MgSn3Te4 [Pm-3m, #221] | DFT-r2SCAN | formation energy per atom: -0.42 eV atom⁻¹
AsHSr [R3m, #160] | r²SCAN with independent particles and r²SCAN's gap | IPA optical dielectric constant: 6.61 | polarization-dependent absorption edge shift: 0.09 eV
K2SSe2Ti [C2/c, #15] | r²SCAN+rVV10 | density: 3.08 g/cm³ | decomposition energy (negative if stable): 22 meV/atom | atomisation energy per atom: 4.03 eV atom⁻¹
AuKS2 [C2/m, #12] | r²SCAN+rVV10 | cell volume per atom: 27.1 Å³/atom
TaNbC2 [R3m] | DFT-r2SCAN | cell volume per atom: 11.4 Å³/atom
CaCdGe2N4 [I-4, #82] | DFT-r2SCAN | maximum eigenvalue of the hole effective-mass tensor: 2.24 mₑ | VB1–VB2 splitting at the VBM: 0.54 eV | minimum energy separation to the next conduction band for states near the CBM: 2.23 eV | minimum splitting between the top two valence bands near the VBM: 0.26 eV
AsNb3O16Y4 [C2, #5] | r²SCAN+rVV10 | computed electronic band gap: 4.40 eV
ThIrSi [P4/nmm] | DFT-r2SCAN | density: 12.32 g/cm³ | decomposition energy (negative if stable): 156 meV/atom | atomisation energy per atom: 6.86 eV atom⁻¹ | DOS at EF: 0.40 per eV per atom